First-principles data

Crystal; Symmetry; Case; lab value; Theory; Result
LiTaNb2O8; P-1; -; -; GGA-PBEsol; "aggregate shear-wave velocity VS 3.158 km s⁻¹; Debye temperature from elastic constants 464.6 K"
KPtF6; R-3m; (11-20) facet, 11.4-Å-thick slab; -; r²SCAN+D3(BJ)+SOC; computed E_gap 0.0 eV
Au3Cu; I4/mmm; -; Au3Cu (phase not stated): formation enthalpy -16.1 kJ/mol (298 K); GGA-PBEsol; heat of formation 0.0 eV atom⁻¹
Zr2TaMoC4; R3m; (11-20) facet, 4.8-Å-thick slab; -; optB88-vdW; computed E_gap 0.0 eV
BaIrO3; C2/c; bismuth atom occupying a barium lattice site (10-fold site), 1-in-6 replacement; -; TM; electronic density of states near the Fermi level (within about 0.4 eV) 0.541 states/eV per atom
o-SiP2; Pnma; two-dimensional crystal, 3-layer; -; rVV10; hole effective mass (harmonic mean over directions) 0.605 m₀
ZrTa2WC4; -; (11-20) film, about 8 Å thick; -; r²SCAN; WF 3.8 eV
MgRhIn2; Cmcm; (001) facet, 12.6-Å-thick slab; -; r²SCAN; electronic density of states near the Fermi level (within about 0.2 eV) 0.506 states/eV per atom